Mg3Pt3Ge (space group No. 166) by PBEsol => average volume per atom 17 A^3/atom
Na2GeBr2Cl2 (space group No. 65), +3% [010] uniaxial strain by AM05 => average volume per atom 28 A^3/atom
BaO3 (space group Aea2), at 7.5 GPa by PBEsol => average volume per atom 15 A^3/atom
TaPtSe3Te (space group Cm), -1.2% biaxial strain in the (100) plane by rVV10 => average volume per atom 24 A^3/atom